Computed values

thermal ALD of NiSi2 on Si-terminated NiSi2(111) using NiCl2, Si2Cl6 and H2 in sequence, doses: 10 Pa for 2 s then 100 Pa for 10 s then 100 Pa for 10 s, with 5 s purges by a mean-field microkinetic model on optB88-vdW//rev-vdW-DF2 (worse than guessing on published processes) (remark: this model missed its lab check; growth from the precursor alone may be false; some by-products' volatility is assumed; saturation is unsure, as dense layers rebuild the surface; unlimited, CVD-like growth from an endless supply of gas, off the film's composition, with solid NiCl2 favoured) → net Ni GPC at 300 °C 0.70 atoms/nm², net Si GPC at 300 °C 0.097 atoms/nm²